DFT results

Calculations on orthorhombic Mg3S2Se(010) (Immm, orthorhombic) (5.3 Å slab) with HISS yield a computed Eg^dir of 3.962 eV.
Calculations on monoclinic Al2SrBa2As4 (C2/m, monoclinic) with HSE yield a computed Eg^dir of 0.879 eV.